Calculations on GaAl5P4Sb2 in Cm (on the lattice of GaAl5P4As2) with rSCAN yield an effective mass of electrons of 0.34 m0.
Calculations on LuNO2Si in Imma (on the lattice of LuTiNO2) with DFT-r2SCAN yield an effective mass of electrons of 0.62 m0.
With HSE06+D3, we obtain for O6Se2Zr in P-3m1 (+1.5% biaxial strain in the (0001) plane) (remark: doubtful: it relaxed to a cell whose proportions differ from the given one's by over 8%) an effective mass of electrons of 0.82 m0.
Calculations on O8S2Zr in C2/m with DFT (LDA) (remark: doubtful: it relaxed to a cell whose proportions differ from the given one's by over 8%) yield an effective mass of electrons of 1.36 m0.
Calculations on BeSe4Zn3 in P-43m (-3% uniaxial strain along [001]) with DFT-r2SCAN yield an effective mass of electrons of 0.16 m0.
With DFT-HSE06, we obtain for BaHgNaSb in F-43m an effective mass of electrons of 0.20 m0.
Calculations on BeCd3Se4 in R3m with rVV10 yield an effective mass of electrons of 0.07 m0.
With DFT-PBEsol, we obtain for ordered RuAsTe0.5Se0.5 in P-1 (on the lattice of Fe2As2TeSe) an effective mass of electrons of 0.85 m0.
Calculations on CTe2 in P42/mnm (at 1.5 GPa) with HSE06+D3(BJ) yield an effective mass of electrons of 0.46 m0.
With HSEsol, we obtain for CH3Br in Cmc21 an effective mass of electrons of 0.73 m0.
Calculations on wurtzite OZn in P63mc (-2.4% biaxial strain in the (10-10) plane) with SCAN+rVV10 yield an effective mass of electrons of 0.18 m0. When unstrained OZn (P63mc) is measured, the electron mass is 0.27 m_e (mean value).
Calculations on CrO12W3 in Cm (at 15 GPa) with DFT-r2SCAN (remark: doubtful) yield an effective mass of electrons of 1.43 m0.